DFT results

Q: What does SCAN give for chalcopyrite MgSiAs2?
A: The median of the energy distribution of optical transitions is 4.532 eV.

Task: estimate the DFT (LDA) result for Hf2ZrSe3Te3 (No. 156).
Answer: volume per atom 25.7 Å³/atom

Task: estimate the DFT-HSE06 result for CsCuGeF6 (No. 149).
Answer: formation energy from the elements -2.42 eV per atom

Q: What does DFT-r2SCAN give for InZrN2 (P4/mmm) (on the lattice of YZrN2)?
A: The bulk modulus B is 166 GPa.

Task: estimate the DFT-r2SCAN result for Cu2ZnGeSTe3 (No. 39).
Answer: crystal density 5.657 g/cc, average nearest-neighbor distance 2.405 Å, a 8.252 Å, cell length b 8.363 Å and cell parameter along the c axis 11.57 Å

Task: estimate the SevenNet-l3i5 (machine-learned potential) result for ReCr5 (No. 65).
Answer: modulus of rigidity (Hill average) 73.57 GPa, VRH Young's modulus 199.3 GPa, VRH Poisson's ratio 0.354, vL (polycrystal) 5.687 km s⁻¹, transverse wave speed cT in a polycrystalline solid 2.701 km s⁻¹ and elastic Debye temperature θD 392.5 K

Task: estimate the DFT-HSE06 result for Hf3SnS5Se3 (No. 156) (remark: doubtful: it includes the strain energy of another functional's geometry).
Answer: formation energy from the elements -1.36 eV per atom

Q: What does PET-OMat-S (machine-learned potential) give for Rb3CsAg2Bi2 (No. 6)?
A: The modulus of rigidity (Hill average) is 5.64 GPa, the VRH Young's modulus is 14.60 GPa, the VRH Poisson's ratio is 0.295, the vL (polycrystal) is 1.981 km s⁻¹, the transverse wave speed cT in a polycrystalline solid is 1.069 km s⁻¹ and the elastic Debye temperature θD is 101.4 K.